Calculated properties

[PBE0-D3(BJ)//ωB97X-D3(BJ)] gas-phase dissociation AlMeEt → AlMe + C2H5 (remark: not checked against measurements): ΔE_diss(0 K) = 1.71 eV
[r2SCAN+rVV10] NiAl(110) with 4.3 Cl per nm² on its terrace, etch step *AlCl + *Cl → AlCl2(g) (the Al is an adatom, and takes Cl from the terrace), 0.92 nm² cell (remark: the open-shell product is less sure): zero-point correction to the reaction energy to the separated products = -0.04 eV
[r2SCAN+rVV10] freestanding monolayer 2H-MoTe₂ with O₂ at the Te site (remark: such values missed their lab check): ε(1+/0) − Ev = -0.21 eV, donor ionization energy (1+/0) = 1.38 eV, Fermi-level position of the +1/0 charge-state transition, with the vacuum level as zero = -5.29 eV, acceptor ionization energy (0/1-) = 1.24 eV, Ec − ε(0/1-) = -0.07 eV, Fermi-level position of the 0/-1 charge-state transition, with the vacuum level as zero = -3.83 eV
[r2SCAN+rVV10 on rescaled rev-vdW-DF2 geometries] substitutional Sn at the Ta site 1.3 Å below the Al-terminated Al₃Ta(110) surface, tin relaxes away from the ideal site (remark: the same calculation in rev-vdW-DF2 missed its lab check on pure metals): E_f(Sn_Ta) with μ_Sn from solid α-Sn and μ_Ta from solid Ta = 2.00 eV, energy change on moving the impurity to this site from an equivalent site 4.0 Å below the surface = -1.22 eV
[LAK on r2SCAN geometries] a-InGaZnO (In:Ga:Zn = 5:1:3), O atom (bonded to 1 In and 2 Ga; 2.80 Å from the defect) at interstitial H (charge -1; as a hydroxyl; nearest metals Ga at 2.4 Å, Ga at 2.6 Å, Zn at 2.6 Å, In at 2.7 Å and In at 2.8 Å) (remark: such values missed their lab check; a learned potential made the glass; it may ionize in a larger cell; metals trap two of the electrons, and in HSE06 such forms are almost never as stable as charge +1; includes a lasting rearrangement of the glass): ¹⁷O QCC (C_Q) = 3.99 MHz
[DFT-HSE06] Si vacancy near the interface of HfO2/SiO2 on Si0.75Ge0.25(001) strained to Si, 1.7 Å into the Si0.75Ge0.25 from interface 1, the upper (001) face of Si0.75Ge0.25 against SiO2, at a site bonded to 1 Ge + 3 Si, Fermi level at the VBM of Si0.75Ge0.25, against Si (remark: one site in one model; a nearby site is lower; a lower state of another sort isn't counted; includes a wider rearrangement of the stack; not checked against measurements): formation energy of the 0 charge state = 3.28 eV
[HSE06 on r2SCAN geometries] a-InGaZnO (In:Ga:Zn = 3:2:1), O atom (bonded to 2 Ga and 1 Zn; 3.37 Å from the defect) at an O vacancy holding one H (charge +1; as H on metal; the missing O was bonded to 2 In and 2 Ga; nearest metals In at 2.0 Å, Ga at 2.3 Å, In at 2.3 Å, Ga at 2.4 Å and In at 2.9 Å) (remark: such values missed their lab check; a learned potential made the glass; the sign means little, as η is near 1): ¹⁷O QCC (C_Q) = 4.25 MHz
[r2SCAN+rVV10] single Sn atom on a freestanding h-BN sheet, one layer thick, with one N atom removed, initial adsorption site, atom arriving from below: atoms-in-molecules (AIM) charge on Sn = 0.25 e, Hirshfeld magnetic moment of Sn = 0.43 μB, total magnetisation = 1 μB, shortest Sn-B distance = 2.28 angstrom
[DFT (LDA)] 12-formula-unit rutile TiO₂ cell containing 3 Sc in place of Ti and 1 more in interstitial positions, most stable of the configurations considered, sp. gr. P1, a ≤ b (ideal rutile axes), single domain at 0 K, cell fixed at its stress-free shape and volume (remark: the same calculation in r2SCAN+rVV10 missed its lab check; the rutile cell can't hold a distortion that may lower it; undoped rutile TiO2 comes out much too soft): min. principal dielectric constant (static) = 45.0, intermediate principal static relative permittivity = 53.4, largest principal component of the total (electronic + ionic) static dielectric tensor = 79.0
[r2SCAN with semicore states] amorphous phase of InGaZnO₄ (3 K/ps quench), Ga atom (bonded to 4 O at 1.81 to 1.88 Å), sample 2, generated by quenching, no defect introduced (remark: such values missed their lab check; a learned potential made the glass): C_Q(⁷¹Ga) = 20.0 MHz
[DFT-r2SCAN] a-InGaZnO (In:Ga:Zn = 10:1:1), O atom (bonded to 3 In and 1 Ga; 3.38 Å from the defect) at interstitial H (charge -1; as a hydroxyl; nearest metals In at 2.6 Å, Ga at 2.7 Å, In at 2.7 Å, In at 3.1 Å and Zn at 3.2 Å) (remark: such values missed their lab check; a learned potential made the glass; metals trap two of the electrons, and in HSE06 such forms are almost never as stable as charge +1; includes a lasting rearrangement of the glass; the sign means little, as η is near 1): ¹⁷O QCC (C_Q) = -2.17 MHz, electric field gradient asymmetry parameter = 0.90
[B3LYP-D4/C-PCM] transition state in the aqueous cleavage of the Nb-O bond of NbO(OH)2-ONbO(OH)2 (a cluster model of Nb2O5) by acid hydrolysis with H3O⁺, 3 further explicit waters, etchant at 1 mol/L, hydrolysis; at this point: Nb-O breaks: Nb–O(leaving group) distance = 3.147 angstrom, imaginary frequency magnitude = 76 cm-1
[RPBE] F segregated at the Σ9 (114)[11̄0] symmetric tilt grain boundary in bcc W, Γ = 1/0.85 atoms/nm² (remark: only its sign in r2SCAN was checked against measurements): Rice-Wang embrittlement energy per solute atom, signed negative for embrittlers and positive for cohesion enhancers, solute not redistributed after cleavage = -4.01 eV
[r2SCAN+rVV10] Sr₂TiO₄ in the Ruddlesden-Popper structure, stress-free I4/mmm crystal, undistorted RP cell directions, a no longer than b (remark: this method missed its lab check): soft-mode frequency along the a axis = 145 cm-1, polar soft-mode frequency ωSM along b = 145 cm-1, c-axis soft-mode frequency = 221 cm-1, fractional soft-mode contribution to ε_ion along a = 0.76, Δε_soft/ε_ion along b = 0.76, soft-mode fraction of the ionic dielectric constant along c = 0.30
[DFT-r2SCAN] V_Ru on RuAl(100) (CsCl prototype, Al termination), unreconstructed, termination with the lowest surface energy (remark: not checked against measurements; uses lower magnetic states in which it wasn't relaxed): harmonic transition state theory attempt frequency = 24 THz, magnitude of the imaginary barrier frequency = 2.9 THz
[DFT (LDA)] tetragonal (P42/nmc) phase of HfO₂ doped with Al on 6.25% of cation sites, with 1.56% of the O sites vacant for charge compensation, Hf₃₀Al₂O₆₃ SQS supercell, one configuration, matched to the polar phase's (001) plane at -3% biaxial strain, own lowest-energy orientation (remark: not checked against measurements; the tetragonal cell is distorted, and is tetragonal only on average): smallest pseudocubic lattice constant = 4.810 angstrom, median of the three pseudocubic lattice parameters = 5.012 angstrom, pseudocubic long-axis length = 5.178 angstrom